{"formula": "CuHg7Cd24Se32", "sg": "P-43m", "xc": "r2SCAN+rVV10", "ρ [g/cm³]": 6.15, "ΔE vs. competing phases [meV atom⁻¹]": 19, "atomization energy per atom [eV/atom]": 2.57, "DOS at E_F [per eV per atom]": 0.24}
{"formula": "KTP-type KSnO(AsO4)", "xc": "r²SCAN", "modulus of rigidity [GPa]": 41, "Young's modulus E [GPa]": 104}
{"formula": "Ba3O", "sg": "Cmme", "xc": "LDA", "net spin moment [μ_B/atom]": 0.0}
{"formula": "InSbTe3(11-20) surface", "sg": "R3m", "xc": "r2SCAN+rVV10", "surface formation energy [J m-2]": 0.4}
{"formula": "Ti5GeSb2(100) surface", "sg": "I4/mcm", "xc": "the study of adsorption in HSE06+D4 (starting from r2SCAN's structures)", "E_ads(H) from HSE06+D4 [eV]": -1.35, "E_ads(N) from HSE06+D4 [eV]": -3.13, "HSE06-D4 adsorption energy of H relative to that of N [eV]": 1.778}
{"formula": "ordered Ta0.5Nb1.5Se", "sg": "C2/m", "xc": "r²SCAN", "ρ [g/cm³]": 9.13, "ΔE vs. competing phases [meV atom⁻¹]": 11, "atomization energy per atom [eV/atom]": 5.99, "DOS at E_F [per eV per atom]": 0.50}
{"formula": "Pt2ZnAl", "sg": "I4/mmm", "case": "non-spin-polarized", "xc": "r²SCAN", "formation energy [eV/atom]": -0.9}
{"formula": "Po2TeSe6(20-1) surface", "sg": "C2/m", "xc": "r2SCAN+D4", "E_vac − E_VBM [eV]": 5.9}
{"formula": "BaMg2Ga2N4", "sg": "P4/m", "xc": "r²SCAN", "formation energy [eV/atom]": -0.8}
{"formula": "Zr6PtBi2", "sg": "P-62m", "xc": "r²SCAN", "formation energy E_f of the most favorable swap defect between two different elements [eV]": 1.88}
{"formula": "Fe2Co2Al", "sg": "R-3m", "xc": "r²SCAN", "ρ [g/cm³]": 7.36, "ΔE vs. competing phases [meV atom⁻¹]": 41, "atomization energy per atom [eV/atom]": 4.75, "DOS at E_F [per eV per atom]": 0.41}
{"formula": "Zr6N5", "sg": "C2/m", "case": "neutral nitrogen vacancy (V_N)", "xc": "r²SCAN", "total magnetic moment change ΔM upon vacancy formation [μB]": 0.00}
{"formula": "Li3Pu2Rh4", "sg": "I4/mmm", "xc": "r²SCAN", "fractional area of the dominant set of symmetry-equivalent faces on the Wulff polyhedron [%]": 53, "equilibrium morphology flatness": 2.25, "Wulff shape elongation": 1, "energy of formation for a particle 5 nanometres in size [eV/atom]": -0.227}
{"formula": "zircon-type NbBO4", "xc": "r2SCAN+rVV10, without spin-orbit coupling, over all directions", "average electron effective mass [m0]": 4.89}
{"formula": "TlZrF5", "sg": "P21/c", "xc": "HSE", "calculated min. direct gap [eV]": 6.00, "calculated E_g (with SOC) [eV]": 5.68}
{"formula": "ordered YTe0.25Se0.75", "sg": "P63/mmc", "xc": "HSE", "calculated E_gap [eV]": 0.0}